Simulation summary

Task: estimate the r²SCAN+D3(BJ) result for HfSnSe4 (Cm).
Answer: volume 26.0 Å^3/atom

Q: What does r²SCAN+D3(BJ) give for germanium carbide (P4_2/mnm)?
A: The volume is 12.4 Å^3/atom.

Task: estimate the r²SCAN+D3(BJ) result for TeSe2 (R-3m) (under biaxial strain of +3% in the (0001) plane).
Answer: volume 28.8 Å^3/atom

Q: What does r²SCAN+D3(BJ) give for PbBa2S3 (P-3m1)?
A: The volume is 30.4 Å^3/atom.